- clean Ru(0001), surface Ru atom (bonded to H and 9 Ru; level with the adsorbate-free surface's top heavy atom) beside the adsorbed product of the step Ru(EtCp)2 → Ru(EtCp)* + EtCp*, coverage = 0.99/nm2: RPBE ΔSCF on r²SCAN+rVV10 geometries (remark: its lab check passed, but had no case like this; the product may have lower forms) Ru 3d5/2 BE (vs. E_F, one-point calibration to experiment) 279.76 eV, Ru 3d5/2 relative binding energy (substrate line set to zero) -0.24 eV
- ZrC (Fm-3m, #225), Ag impurity, chemical potentials bounded by the elemental phases or spontaneous vacancy formation, competing compounds not considered: optB86b-vdW on r²SCAN geometries (remark: the same calculation in r2SCAN missed its lab check) activation energy for C-vacancy-mediated diffusion at equilibrium under Zr-rich conditions, referenced to the most stable site 3.23 eV, equilibrium activation energy for diffusion by the C vacancy mechanism, relative to its most stable site (C-rich limit) 4.42 eV
- zinc-blende ZnSe (F-43m), Al on Zn's site next to In on Zn's site, charge 0, Cs symmetry: r2SCAN mean Al–Se distance over 3 neighbors of the defect Al atom in a 64-site cell with one k-point 2.452 angstrom, net integrated spin magnetization 0 μ_B
- alpha-Al2O3, point defect Li_Al, total magnetic moment 0 μB for q = 0 and 1 μB for q = -1: HISS (remark: one vibration describes it poorly; from an extrapolated curve; such values missed their lab check) HR factor, q = 0, starting at the q = -1 geometry 26
- SiH3SiH2 adsorbed at Ni/Si-terminated NiSi(111) with 1.9 nm⁻² of pre-adsorbed dmap, 1.54 nm² cell, dmap: 1-dimethylamino-2-propoxide: r²SCAN+rVV10//rev-vdW-DF2 (remark: the same calculation in rev-vdW-DF2 missed its lab check on clean surfaces; the layer has a lower arrangement that the search missed; the clean surface's cell may differ in width) adsorption energy difference from the bare surface (positive if weaker) 0.24 eV
- a-InGaZnO (In:Ga:Zn = 3:1:1), Zn atom (bonded to 4 O; 3.66 Å from the defect) at an O vacancy (charge 0; the missing O was bonded to 2 In and 2 Zn; nearest metals Zn at 1.6 Å, Zn at 1.8 Å, In at 1.8 Å, In at 2.5 Å and Zn at 3.7 Å): HSE06 on r²SCAN geometries (remark: such values missed their lab check; a learned potential made the glass) QCC C_Q for Zn-67 -31.9 MHz
- aqueous oxidation of the Si-B bond of SiH2(OH)-BH3⁻ (a cluster model of boron-doped silicon) by H2O2 with HF, one-step oxidation mechanism, with 3 additional explicit waters, etchant as a preformed complex at 1 M: ωB97M-V/SMD//B3LYP-D4 (remark: this method missed its lab check; probably too high, as this functional overestimates saddles with a long O-O bond) ΔG‡ (separated-reactant reference), Si-O and B-O formation with Si-B and O-O rupture and H transfer, 25 °C 133.8 kJ mol⁻¹
- polar orthorhombic (Pca21) HfO2 with La on 6.25% of the cation sites and compensating vacancies on 1.56% of the O sites, (001) film at 0% biaxial strain, one quasi-random Hf30La2O63 cell, uniform polarization reversal with the polar and spacer layers swapping roles: r2SCAN (remark: the same calculation in r2SCAN+rVV10 missed its lab check; real films switch at far lower fields) intrinsic coercive field from the maximum slope of the switching path, forward 16.7 MV/cm, intrinsic switching field from the maximum slope of the energy path, backward 8.3 MV/cm
- reaction SiHCl3* → SiHCl2* + Cl* on Si-terminated PtSi(011) (axes b < a < c) precovered with 6.3 Cl per nm², periodic surface cell of 1.58 square nanometres: RPBE//rev-vdW-DF2 (remark: the barrier may be too high, as the path starts above the reactants' lowest state; the surface itself rearranges) transition-state energy relative to the gas-phase reactant 3.59 eV
- H-terminated Si0.5Ge0.5(100)-(2×1) with one H per dimer atom, etch step (*Ge)2(*SiH)Ge• + SF4(g) → (*Ge)2(*SiH)GeF + SF3(g) (the dangling bond taking F from SF4), lateral cell size: 1.22 nm²: r²SCAN+rVV10 (remark: a structure isn't fully relaxed; one random arrangement of the alloy) zero-point energy correction to the reaction energy from separated reactants to separated products -0.06 eV
- SiHI2 on Si-terminated NiSi2(111) with 8.7 Cl atoms per nm² preadsorbed, periodic surface cell of 1.15 square nanometres: r²SCAN+rVV10//rev-vdW-DF2 (remark: the same calculation in rev-vdW-DF2 missed its lab check on clean surfaces; the surface itself rearranges; an adsorbed state may be short-lived) formation energy referenced to gas-phase HI, SiH4 and H2 -0.54 eV, adsorption energy difference from the bare surface (positive if weaker) 2.06 eV
- α-quartz GeO2 (P3121), N on O's site next to N on O's site, charge +1, spin 1/2, about C1 symmetry, nucleus: Ge with 3 O at 1.71 to 1.74 Å and 1 N at 1.92 Å, 2.72 Å from the atom with the most spin: r²SCAN on HSE06 geometries ⁷³Ge quadrupolar coupling constant -34.6 MHz, spin density integrated over the atom's Voronoi cell 0.001 electrons